With LAK on r²SCAN geometries, we obtain for an O atom (bonded to 1 In, 1 Ga and 1 Zn; 3.97 Å from the defect) at interstitial H (charge -1; as a hydroxyl; nearest metals Ga at 2.3 Å, Zn at 2.5 Å, Ga at 2.7 Å, Ga at 2.8 Å and Zn at 3.0 Å) in low-density amorphous InGaZnO<sub>4</sub> (4.75 g/cm³) (remark: such values missed their lab check; a learned potential made the glass; it may ionize in a larger cell; metals trap two of the electrons, and in HSE06 such forms are almost never as stable as charge +1; includes a lasting rearrangement of the glass) a C_Q(¹⁷O) of 4.68 MHz.

With LAK on r²SCAN geometries, we obtain for an O atom (bonded to 1 Ga and 3 Zn; 2.84 Å from the defect) at an O vacancy (charge +2; the missing O was bonded to 1 Ga and 3 Zn; nearest metals Zn at 2.1 Å, Zn at 2.2 Å, Zn at 2.3 Å, Ga at 2.4 Å and Zn at 3.5 Å) in amorphous Ga-Zn oxide (Ga:Zn = 1:5) (remark: such values missed their lab check; a learned potential made the glass; includes a lasting rearrangement of the glass) a C_Q(¹⁷O) of -4.23 MHz.

Calculations on an O atom (bonded to 1 Ga and 3 Zn; to 1 Ga and 2 Zn without the defect; 2.60 Å from the defect) at an O vacancy holding two H (charge 0; as two H on metals; the missing O was bonded to 2 Ga and 1 Zn; nearest metals Zn at 1.9 Å, Ga at 1.9 Å, Ga at 2.1 Å, Ga at 3.0 Å and Ga at 3.1 Å) in amorphous multicomponent oxide with In, Ga and Zn cations in a mole ratio of 1:1:4 with r²SCAN (remark: such values missed their lab check; a learned potential made the glass; includes a lasting rearrangement of the glass) yield a C_Q(¹⁷O) of -3.81 MHz and an electric field gradient asymmetry parameter of 0.70.

Calculations on an O atom (bonded to 2 Ga and 2 Zn; 2.66 Å from the defect) at an O vacancy holding one H (charge +1; as H on metal; the missing O was bonded to 1 In and 2 Ga; nearest metals Ga at 2.0 Å, In at 2.0 Å, Ga at 2.4 Å, Ga at 3.5 Å and Zn at 3.5 Å) in amorphous multicomponent oxide with In, Ga and Zn cations in a mole ratio of 2:3:1 with LAK on r²SCAN geometries (remark: such values missed their lab check; a learned potential made the glass) yield a C_Q(¹⁷O) of -2.05 MHz.

Calculations on an O atom (bonded to 2 In and 1 Ga; 2.67 Å from the defect) at interstitial H (charge -1; as H on metal; nearest metals In at 1.9 Å, In at 1.9 Å, Ga at 2.5 Å, Ga at 2.6 Å and In at 3.2 Å) in amorphous indium-gallium oxide (2:1 In:Ga) with r²SCAN (remark: such values missed their lab check; a learned potential made the glass; usually not the lowest form at this charge; includes a lasting rearrangement of the glass) yield a C_Q(¹⁷O) of 4.48 MHz and an electric field gradient asymmetry parameter of 0.32.

Calculations on an O atom (bonded to 1 Ga and 2 Zn; to 1 In and 3 Zn without the defect; 2.60 Å from the defect) at interstitial H (charge -1; as a hydroxyl; nearest metals Zn at 2.4 Å, Ga at 2.4 Å, Zn at 2.6 Å, Ga at 2.9 Å and Zn at 3.2 Å) in amorphous multicomponent oxide with In, Ga and Zn cations in a mole ratio of 1:3:6 with r²SCAN (remark: such values missed their lab check; a learned potential made the glass; it may ionize in a larger cell; metals trap two of the electrons, and in HSE06 such forms are almost never as stable as charge +1; the sign means little, as η is near 1) yield a C_Q(¹⁷O) of 3.48 MHz and an electric field gradient asymmetry parameter of 0.91.

Calculations on an O atom (bonded to 2 In and 2 Zn at 1.99 to 2.23 Å) in amorphous multicomponent oxide with In, Ga and Zn cations in a mole ratio of 1:2:1 (defect-free, quenched sample 3) with r²SCAN with semicore states (remark: such values missed their lab check; a learned potential made the glass) yield a C_Q(¹⁷O) of -2.45 MHz.

With r²SCAN, we obtain for an O atom (bonded to 3 In and 1 Zn; to 2 In and 1 Zn without the defect; 3.38 Å from the defect) at interstitial H (charge +1; as a hydroxyl; nearest metals In at 2.6 Å, Zn at 2.6 Å, In at 2.7 Å, In at 3.1 Å and In at 3.2 Å) in amorphous indium-zinc oxide (2:1 In:Zn) (remark: such values missed their lab check; a learned potential made the glass; includes a lasting rearrangement of the glass) a C_Q(¹⁷O) of -3.14 MHz and an electric field gradient asymmetry parameter of 0.56.